DFT-r2SCAN gives GaSc3S2 [No. 71] an occupation n_3d per Sc atom of 1.9, a band center ε_3d − E_F of occupied Sc states of -2.81 eV, an occupation n_4s per Ga atom of 1.3, a band center ε_4s − E_F of occupied Ga states of -6.30 eV, an occupation n_4p per Ga atom of 2.6 and a band center ε_4p − E_F of occupied Ga states of -1.57 eV. DFT-r2SCAN predicts that Na2Ca(SO4)2 [C2/c] has an electric field gradient (EFG) V_zz at sodium nuclei of 0.62 ×10²¹ V/m², an electric field gradient asymmetry η at the sodium nucleus of 0.93, a Na quadrupolar coupling magnitude of 1.55 MHz, a Na NQR frequency ν_NQR (highest line) of 0.879 MHz, an electric field gradient (EFG) V_zz at calcium nuclei of 2.20 ×10²¹ V/m² and an electric field gradient asymmetry η at the calcium nucleus of 0.49. r²SCAN+rVV10 gives ZrIn3Sc3Se8 [No. 166] an interband contribution to ε_2 at 3 eV of 13 and an interband contribution to ε_2 at 5 eV of 9.7. DFT-r2SCAN predicts that Cu5Pd4As [No. 12] has an interband contribution to ε_2 at 0.5 eV of 78, an interband contribution to ε_2 at 0.75 eV of 57, an interband contribution to ε_2 at 1 eV of 39, an interband contribution to ε_2 at 1.25 eV of 30, an interband contribution to ε_2 at 1.5 eV of 25 and an interband contribution to ε_2 at 2 eV of 17.